Crystal; Symmetry; Theory; Result
BaAg2GaAl; Imm2; r²SCAN; "first-neighbor distance r(Ag–Ga) 2.63 Å; first-neighbor distance r(Ga–Al) 2.66 Å; first-neighbor distance r(Ba–Ag) 3.48 Å"
La2Pd2Au; P4/mbm; r²SCAN; "Pd–Pd nearest-neighbor distance 2.78 Å; first-neighbor distance r(La–Pd) 2.90 Å; first-neighbor distance r(Pd–Au) 3.07 Å"
HfRuIrGa; F-43m; r²SCAN; "first-neighbor distance r(Hf–Ir) 2.71 Å; first-neighbor distance r(Hf–Ru) 2.71 Å; first-neighbor distance r(Ru–Ga) 2.71 Å"
CaAu2In; P6_3/mmc; r²SCAN; "first-neighbor distance r(Au–In) 2.85 Å; first-neighbor distance r(Ca–Au) 3.10 Å"
Ra2AgF8; Immm; r²SCAN; "first-neighbor distance r(Ag–F) 1.94 Å; F–F nearest-neighbor distance 1.98 Å; first-neighbor distance r(Ra–F) 2.77 Å"
C17H21NO; P-1; r²SCAN+rVV10; "first-neighbor distance r(C–H) 1.08 Å; first-neighbor distance r(C–O) 1.23 Å; first-neighbor distance r(C–N) 1.36 Å; C–C nearest-neighbor distance 1.38 Å"
NaAg2Br4; Imma; r²SCAN+rVV10; "first-neighbor distance r(Ag–Br) 2.64 Å; first-neighbor distance r(Na–Br) 2.81 Å"
SmPd2Ga2; I4/mmm; r²SCAN; "first-neighbor distance r(Pd–Ga) 2.51 Å; first-neighbor distance r(Sm–Ga) 3.24 Å"
Zr2Rh3Zn; P-3m1; r²SCAN; "first-neighbor distance r(Zr–Rh) 2.62 Å; first-neighbor distance r(Rh–Zn) 2.68 Å"
NaSr2MnH6; Fm-3m; r²SCAN; "first-neighbor distance r(Mn–H) 1.70 Å; first-neighbor distance r(Na–H) 2.14 Å; first-neighbor distance r(Sr–H) 2.72 Å"
La5Co2Al2; Pbam; r²SCAN; "first-neighbor distance r(La–Co) 2.38 Å; first-neighbor distance r(Co–Al) 2.60 Å; La–La nearest-neighbor distance 3.06 Å"
Na6(SO4)2IF; Fm-3m; r²SCAN; "first-neighbor distance r(S–O) 1.49 Å; first-neighbor distance r(Na–F) 2.19 Å; first-neighbor distance r(Na–I) 2.93 Å"
C14H11ClN2OS; P-1; r²SCAN+rVV10; "first-neighbor distance r(H–N) 1.02 Å; first-neighbor distance r(C–H) 1.08 Å; first-neighbor distance r(C–O) 1.24 Å; first-neighbor distance r(C–N) 1.34 Å; C–C nearest-neighbor distance 1.38 Å; first-neighbor distance r(C–S) 1.67 Å"
V12Ga3Sn; Pmmm; r²SCAN; "V–V nearest-neighbor distance 2.33 Å; first-neighbor distance r(V–Ga) 2.65 Å; first-neighbor distance r(V–Sn) 2.73 Å"
CsCl3; Pnma; r²SCAN+rVV10; "Cl–Cl nearest-neighbor distance 2.20 Å; first-neighbor distance r(Cs–Cl) 3.38 Å"
RaCuO2; Cmcm; r²SCAN; "first-neighbor distance r(Cu–O) 1.87 Å; first-neighbor distance r(Ra–O) 2.75 Å"
RbAgMnSe2; Cmme; r²SCAN+rVV10; "first-neighbor distance r(Ag–Se) 2.47 Å; first-neighbor distance r(Mn–Se) 2.54 Å; first-neighbor distance r(Rb–Se) 3.53 Å"
TlAgCo2Br6; C2/c; r²SCAN+U+rVV10; "first-neighbor distance r(Co–Br) 2.38 Å; first-neighbor distance r(Ag–Br) 2.80 Å; first-neighbor distance r(Tl–Br) 3.25 Å"
Li2HgGa2I6; P-1; r²SCAN+rVV10; "first-neighbor distance r(Hg–Ga) 2.53 Å; first-neighbor distance r(Ga–I) 2.62 Å; first-neighbor distance r(Li–I) 2.72 Å"
galena (PbS); Fm-3m; r²SCAN+rVV10; first-neighbor distance r(Pb–S) 2.97 Å
Ca3Au4Sn2; C2/m; r²SCAN; "first-neighbor distance r(Au–Sn) 2.72 Å; first-neighbor distance r(Ca–Au) 3.08 Å"
SrLaRu2Ge2; P4mm; r²SCAN; "first-neighbor distance r(Ru–Ge) 2.50 Å; first-neighbor distance r(La–Ru) 3.03 Å; first-neighbor distance r(Sr–Ru) 3.20 Å"
LaCu2Al4Si; P4/nmm; r²SCAN; "first-neighbor distance r(Cu–Si) 2.32 Å; first-neighbor distance r(Cu–Al) 2.48 Å; first-neighbor distance r(La–Si) 3.17 Å"
Sr2DyCu2GaO7; Ima2; r²SCAN+U; "first-neighbor distance r(Ga–O) 1.83 Å; first-neighbor distance r(Cu–O) 1.93 Å; first-neighbor distance r(Dy–O) 2.35 Å; first-neighbor distance r(Sr–O) 2.46 Å"
VS2; R-3m; r²SCAN+rVV10; first-neighbor distance r(V–S) 2.36 Å
Cs3Al2P3; P2_1/m; r²SCAN+rVV10; "first-neighbor distance r(Al–P) 2.35 Å; first-neighbor distance r(Cs–P) 3.46 Å"
Ca4Cu3Zn2As5; P63/mmc; r²SCAN; "first-neighbor distance r(Cu–As) 2.40 Å; first-neighbor distance r(Zn–As) 2.52 Å; first-neighbor distance r(Ca–As) 3.01 Å"
Ag2Cr2SnS6; C2/m; r²SCAN; "first-neighbor distance r(Ag–S) 2.35 Å; first-neighbor distance r(Cr–S) 2.39 Å; first-neighbor distance r(Sn–S) 2.53 Å"
PrMgPt; P-62m; r²SCAN; "first-neighbor distance r(Mg–Pt) 2.74 Å; first-neighbor distance r(Pr–Pt) 3.08 Å"
scheelite-type EuNbO4; -; r²SCAN; "first-neighbor distance r(Nb–O) 1.87 Å; first-neighbor distance r(Eu–O) 2.40 Å"
K6PdAs2; R-3m; r²SCAN+rVV10; "first-neighbor distance r(Pd–As) 2.54 Å; first-neighbor distance r(K–As) 3.27 Å; K–K nearest-neighbor distance 3.36 Å"
PuRu3C; Pm-3m; r²SCAN; "first-neighbor distance r(Ru–C) 2.07 Å; first-neighbor distance r(Pu–Ru) 2.93 Å"